DFT results

When an unsupported 7-cation-layer slab model of the (01-12) surface of α-Ga2O3 (corundum, R-3c) (indices based on a 5.0 × 5.0 × 13.4 Å unit cell, bare surfaces) is calculated with one-shot HSE06 on r2SCAN+rVV10 orbitals and geometries (remark: not checked against measurements; the k-mesh can miss a band edge), the depth of the valence band maximum below the higher of the two surface vacuum levels is 8.46 eV, the IE (lower-E_vac face) is 7.14 eV, the electron affinity χ on the side with the higher vacuum level is 4.98 eV, the EA (lower-vacuum-level face) is 3.66 eV and the calculated energy band gap (counting any surface states) is 3.48 eV.
When a free-standing (010) slab of monoclinic (P21/c) HfO2 with 6 cation layers (bare slab, in-plane cell relaxed, areas from the unrelaxed cell) is calculated with r2SCAN+rVV10 (remark: not checked against measurements; the k-mesh can miss a band edge), the ionisation energy (mean of both faces) is 8.41 eV, the mean of the top- and bottom-surface EAs is 3.99 eV and the calculated energy band gap (counting any surface states) is 4.42 eV.
When a freestanding (110)-oriented cubic Fm-3m ZrO2 thin film with a thickness of 3 cation layers (adsorbate-free, no symmetry breaking allowed) is calculated with one-shot HSE06 on r2SCAN+rVV10 orbitals and geometries (remark: this method missed its lab check; keeps its phase only while its symmetry is held; the k-mesh can miss a band edge), the E_vac − E_VBM(bulk) averaged over both surfaces is 6.31 eV.
When a free-standing (001) slab of polar orthorhombic (Pca21) Hf0.5Zr0.5O2 with 6 cation layers (polar axis c, Hf and Zr in alternate planes, with 1 × (O added as a peroxide) on each face per 26 Å² cell, faces named by its polarization as cut) is calculated with HSE06 on r2SCAN+rVV10 geometries (remark: not checked against measurements; the film left that phase as it relaxed, and what it became depends on the search; the k-mesh can miss a band edge), the ionization potential of the positively poled surface is 7.90 eV, the ionization potential of the negatively polarized surface is 7.90 eV, the electron affinity (EA) on the face with positive polarisation charge is 2.77 eV, the E_vac − E_CBM at the negative polar face is 2.77 eV and the calculated energy band gap (counting any surface states) is 5.13 eV.
When a free-standing (010) film of 5 cation layers cut from θ (C2/m) Al2O3 (indexed on a 11.8 × 2.9 × 5.6 Å cell, bare) is calculated with r2SCAN+rVV10 (remark: not checked against measurements; it may have no barrier to the lower form; only metastable; the k-mesh can miss a band edge), the depth of the valence band maximum below the higher of the two surface vacuum levels is 6.57 eV, the IE (lower-E_vac face) is 5.64 eV, the electron affinity χ on the side with the higher vacuum level is 3.68 eV, the EA (lower-vacuum-level face) is 2.75 eV and the calculated energy band gap (counting any surface states) is 2.90 eV.
When free-standing TiO2 in the rutile structure (P42/mnm, (100) slab, thickness = 6 cation layers) (2×2 cell, with 1 × (O replaced by 2 F) on each face per 54 Å² cell) is calculated with r2SCAN+rVV10 (remark: the same calculation in HSE06 missed its lab check; the k-mesh can miss a band edge), the IP (bulk VBM, higher-vacuum-level side) is 7.88 eV and the bulk-referenced ionization potential on the side with the lower vacuum level is 7.85 eV.
When an unsupported 7-cation-layer slab model of the (0001) surface of α-Al2O3 (corundum, R-3c) (indexed on a 4.8 × 4.8 × 13.0 Å cell, 2×2 cell, bare, doped with 1 Y for Al per 78 Å² cell, dopants in the second cation layer) is calculated with one-shot HSE06 on r2SCAN+rVV10 orbitals and geometries (remark: not checked against measurements; the k-mesh can miss a band edge), the ionisation potential of the dopant-side surface is 7.17 eV, the ionisation energy of the far face is 7.36 eV, the χ (dopant-side surface) is 1.25 eV, the χ (surface far from the dopants) is 1.45 eV and the calculated energy band gap (counting any surface states) is 5.92 eV.
We ran r2SCAN+rVV10 on c-CeO2(110) (fluorite, Fm-3m, free-standing slab, 12 cation layers) (clean surface) (remark: the same calculation in HSE06 missed its lab check; the k-mesh can miss a band edge) and found that its E_vac − E_VBM(bulk) averaged over both surfaces is 5.50 eV.